First-principles data

SCAN+rVV10 gives WVO4 (space group Imm2) a magnetic moment of 0.4 μB per atom. r2SCAN+D3(BJ)-ATM predicts that Ac2H4S2Sr (space group I4/mmm, No. 139) has a volume of 19 Å³ per atom. PBEsol+D3(BJ) predicts that Al3As4In (space group Pmm2, No. 25) has a calculated band gap of 1.3 eV. SevenNet-0 (machine-learned potential) gives K2VMnF6 (space group Fm-3m) a lowest optical phonon at the zone centre (negative if imaginary) of -43.83 cm⁻¹. DFT (LDA) predicts that Mg2LaCu (space group F-43m) has a formation energy of -0.1 eV per atom. HSEsol+SOC gives NbO8TaY2 (space group P2, No. 3) a hole mass (harmonic mean over directions) of 1.667 m_e, a shear modulus (Hill average) of 80.38 GPa, a Young's modulus (Hill average) of 208.2 GPa, a highest zone-centre vibration of the computed cell of 836.2 cm⁻¹, an energy of mixing from YTaO4 and YNbO4 in the P2/c structure of 0.160 meV/atom and a Poisson's ratio (Hill average) of 0.295. DFT (LDA) gives CGeNb2 MAX phase (space group P6_3/mmc, No. 194) a density of states within about 0.2 eV of the Fermi level of 0.368 states/eV per atom. DFT (PBEsol) gives H4TeY2 (space group R-3m, No. 166) an elastic Debye temperature of 451.9 K.